a bilayer of HfSSe (S-Hf-Se from the bottom) on HfS2 in AbC AbC stacking, sites lettered from the bottom, anions in capitals, strained to a common lattice | r2SCAN+rVV10 (remark: not checked against measurements) | vertical distance between the nearest atomic planes of adjacent layers: 3.027 Å | dipole potential step (upper vacuum relative to lower vacuum): -33.1 mV | interlayer shear frequency ω_S in the rigid-layer model: 15.5 cm^-1 | interlayer breathing frequency ω_LB in the rigid-layer model: 30.4 cm^-1 | interlayer electron transfer (bottom to top): -0.18 ×10¹² cm⁻²
AlN(10-10), with one OH on each top Al and one H on each top N, C atom (in C6H18N3Ti; bonded to 3 H and N; one of 6 alike) of the adsorbed product of the step O-H* + Ti(NMe2)4 → O-Ti(NMe2)3* + HNMe2, coverage 1.08 per nm² | HSE06 ΔSCF on r2SCAN+rVV10 geometries (remark: not checked against measurements; the surface is metastable, as it has a lower form; the product may have lower forms) | C 1s binding energy shift with respect to C bonded to 3 H and N in gaseous tetrakis(dimethylamido)titanium, average of 8 such atoms: -0.15 eV